DFT results

PBEsol ΔSCF on r²SCAN+rVV10 geometries run on bare Au(111) slab, surface Au atom (bonded to 9 Au, and to Cl of the adsorbate; level with the adsorbate-free surface's top heavy atom; one of 5 alike) beside the adsorbed product of the step MoCl5 → MoCl4* + Cl*, surface coverage 0.86 nm⁻² (remark: its lab check passed, but had no case like this; the real surface's full reconstruction is left out; the product may have lower forms) finished: Au 4f7/2 binding energy (referenced to the Fermi level, calibrated to one measured line) = 83.60 eV, Au 4f7/2 core-level shift with respect to the substrate line = -0.34 eV